compound	space group	case	functional	remark	result
AlInCu$_2$Se$_2$S$_2$	C2	-	DFT-r2SCAN	-	largest eigenvalue of κ$_{lat}$ (r2SCAN, phonon BTE, T = 300 K) 5.49 W/(m K)
CdCuAgSiTe$_4$	I$\bar{4}$	temperature: 300	DFT-r2SCAN	-	largest eigenvalue of κ$_{lat}$ (r2SCAN, phonon BTE, T = 300 K) 2.12 W/(m K); directionally averaged lattice thermal conductivity κ$_l$ at 300 K for a monoisotopic composition (Peierls–Boltzmann equation, r2SCAN) 2.13 W/(m K); four-phonon contribution to the total scattering rate of heat-carrying phonons at 300 K (BTE, r2SCAN) 17.7 %; Λ at κ$_{cum}$/κ$_L$ = 0.5 (r2SCAN phonon BTE, 300 K) 107.0 nm; lattice thermal conductivity along the a axis at 300 K from the Boltzmann transport equation with r2SCAN 2.12 W/(m K); r2SCAN lattice thermal conductivity κ$_L$ in the b direction at 300 K from the phonon Boltzmann equation 2.12 W/(m K)
CaN$_6$	Fddd	-	DFT-r2SCAN	-	largest eigenvalue of κ$_{lat}$ (r2SCAN, phonon BTE, T = 300 K) 2.82 W/(m K); ratio of polycrystalline to single-crystal lattice thermal conductivity for 50 nm grains at 300 K in r2SCAN 83.9 %
ordered Ba$_{0.5}$Sr$_{0.5}$O	R$\bar{3}$m	-	DFT-r2SCAN	-	largest eigenvalue of κ$_{lat}$ (r2SCAN, phonon BTE, T = 300 K) 4.00 W/(m K)
ScBi$_3$Se$_6$	P2$_1$/m	-	r²SCAN+rVV10	-	largest eigenvalue of κ$_{lat}$ (r2SCAN, phonon BTE, T = 300 K) 0.94 W/(m K)
SnCdAg$_2$Te$_4$	I$\bar{4}$	temperature: 300	DFT-r2SCAN	-	largest eigenvalue of κ$_{lat}$ (r2SCAN, phonon BTE, T = 300 K) 1.44 W/(m K); directionally averaged lattice thermal conductivity κ$_l$ at 300 K for a monoisotopic composition (Peierls–Boltzmann equation, r2SCAN) 1.37 W/(m K); four-phonon contribution to the total scattering rate of heat-carrying phonons at 300 K (BTE, r2SCAN) 28.7 %; Λ at κ$_{cum}$/κ$_L$ = 0.5 (r2SCAN phonon BTE, 300 K) 82.8 nm; lattice thermal conductivity along the a axis at 300 K from the Boltzmann transport equation with r2SCAN 1.33 W/(m K); r2SCAN lattice thermal conductivity κ$_L$ in the b direction at 300 K from the phonon Boltzmann equation 1.33 W/(m K)
ZnCdMg$_2$Se$_4$	I$\bar{4}$	temperature: 300	DFT-r2SCAN	-	largest eigenvalue of κ$_{lat}$ (r2SCAN, phonon BTE, T = 300 K) 7.40 W/(m K); directionally averaged lattice thermal conductivity κ$_l$ at 300 K for a monoisotopic composition (Peierls–Boltzmann equation, r2SCAN) 7.50 W/(m K); four-phonon contribution to the total scattering rate of heat-carrying phonons at 300 K (BTE, r2SCAN) 14.9 %; Λ at κ$_{cum}$/κ$_L$ = 0.5 (r2SCAN phonon BTE, 300 K) 137.9 nm; lattice thermal conductivity along the a axis at 300 K from the Boltzmann transport equation with r2SCAN 7.40 W/(m K); r2SCAN lattice thermal conductivity κ$_L$ in the b direction at 300 K from the phonon Boltzmann equation 7.40 W/(m K)
Zn$_3$Se$_2$S	Cc	-	r²SCAN+rVV10	-	largest eigenvalue of κ$_{lat}$ (r2SCAN, phonon BTE, T = 300 K) 15.99 W/(m K)
MgCaS$_2$	R$\bar{3}$m	-	DFT-r2SCAN	-	largest eigenvalue of κ$_{lat}$ (r2SCAN, phonon BTE, T = 300 K) 10.54 W/(m K)
Zn$_4$KSbO$_7$	P6$_3$mc	-	DFT-r2SCAN	-	largest eigenvalue of κ$_{lat}$ (r2SCAN, phonon BTE, T = 300 K) 4.78 W/(m K)
Gd$_2$EuTe$_4$	Pnma	temperature: 300	DFT-r2SCAN	without scattering by spins	largest eigenvalue of κ$_{lat}$ (r2SCAN, phonon BTE, T = 300 K) 1.26 W/(m K); directionally averaged lattice thermal conductivity κ$_l$ at 300 K for a monoisotopic composition (Peierls–Boltzmann equation, r2SCAN) 0.83 W/(m K); lattice thermal conductivity along the a axis at 300 K from the Boltzmann transport equation with r2SCAN 0.49 W/(m K); r2SCAN lattice thermal conductivity κ$_L$ in the b direction at 300 K from the phonon Boltzmann equation 1.26 W/(m K); κ$_L$ along c at 300 K (r2SCAN-BTE) 0.73 W/(m K)
ZnCd$_2$Te$_3$	Cc	-	r²SCAN+rVV10	-	largest eigenvalue of κ$_{lat}$ (r2SCAN, phonon BTE, T = 300 K) 4.31 W/(m K)
HgCd2Te3	Cmc21	temperature: 300	DFT-r2SCAN	-	largest eigenvalue of κ$_{lat}$ (r2SCAN, phonon BTE, T = 300 K) 1.11 W/(m K); directionally averaged lattice thermal conductivity κ$_l$ at 300 K for a monoisotopic composition (Peierls–Boltzmann equation, r2SCAN) 0.98 W/(m K); four-phonon contribution to the total scattering rate of heat-carrying phonons at 300 K (BTE, r2SCAN) 32.8 %; Λ at κ$_{cum}$/κ$_L$ = 0.5 (r2SCAN phonon BTE, 300 K) 56.0 nm; lattice thermal conductivity along the a axis at 300 K from the Boltzmann transport equation with r2SCAN 0.93 W/(m K); r2SCAN lattice thermal conductivity κ$_L$ in the b direction at 300 K from the phonon Boltzmann equation 0.89 W/(m K)
2H-MoS2	P63/mmc	-	r²SCAN+rVV10	-	largest eigenvalue of κ$_{lat}$ (r2SCAN, phonon BTE, T = 300 K) 99.57 W/(m K)
Ca4GdSe5	I4/m	temperature: 300	DFT-r2SCAN	without scattering by electrons or spins; metallic, and in good metals electrons carry most of the heat; the lattice part leaves out scattering by electrons, so may be too high	largest eigenvalue of κ$_{lat}$ (r2SCAN, phonon BTE, T = 300 K) 11.99 W/(m K); directionally averaged lattice thermal conductivity κ$_l$ at 300 K for a monoisotopic composition (Peierls–Boltzmann equation, r2SCAN) 10.42 W/(m K); lattice thermal conductivity along the a axis at 300 K from the Boltzmann transport equation with r2SCAN 8.69 W/(m K); r2SCAN lattice thermal conductivity κ$_L$ in the b direction at 300 K from the phonon Boltzmann equation 8.69 W/(m K); κ$_L$ along c at 300 K (r2SCAN-BTE) 11.99 W/(m K)
LiBC	P6$_3$/mmc	-	r²SCAN+rVV10	-	largest eigenvalue of κ$_{lat}$ (r2SCAN, phonon BTE, T = 300 K) 132.71 W/(m K)